Computed values

Compound; Symmetry; System; Functional; Remark; Result
nickel disilicide; Fm-3m; Ru in solid solution, element-rich limits at μi = μi(pure element) or where a vacancy formation energy reaches zero, other compounds neglected; PBEsol on r2SCAN geometries; not checked against measurements; "equilibrium interstitial diffusion activation energy Q in the Ni-rich limit, measured from its lowest-energy site 4.44 eV; equilibrium interstitial diffusion activation energy Q in the Si-rich limit, measured from its lowest-energy site 5.60 eV"
zirconium carbide; Fm-3m; Ta in solid solution, element-rich limits at μi = μi(pure element) or where a vacancy formation energy reaches zero, other compounds neglected; PBEsol on r2SCAN geometries; not checked against measurements; "equilibrium interstitial diffusion activation energy Q in the Zr-rich limit, measured from its lowest-energy site 11.00 eV; equilibrium interstitial diffusion activation energy Q in the C-rich limit, measured from its lowest-energy site 11.97 eV"
iridium monosilicide; Pnma; In in solid solution, element-rich limits at μi = μi(pure element) or where a vacancy formation energy reaches zero, other compounds neglected; r²SCAN; not checked against measurements; "equilibrium interstitial diffusion activation energy Q in the Ir-rich limit, measured from its lowest-energy site 4.59 eV; equilibrium interstitial diffusion activation energy Q in the Si-rich limit, measured from its lowest-energy site 4.68 eV"
WSi2; I4/mmm; dissolved Ga, rich limits set by the pure elements or spontaneous vacancies, ignoring other compounds; r²SCAN; "not checked against measurements; may not be converged with the cell's size; a lower, disordered structure isn't counted; this route is in doubt"; "equilibrium interstitial diffusion activation energy Q in the W-rich limit, measured from its lowest-energy site 6.92 eV; equilibrium interstitial diffusion activation energy Q in the Si-rich limit, measured from its lowest-energy site 6.46 eV"